Computed values

Task: estimate the CCSD(T)//ωB97X-D3(BJ) result for cleavage of the CFCl2–Cl bond in gas-phase CFCl3 (remark: not checked against measurements).
Answer: bond dissociation energy at 0 K 3.19 eV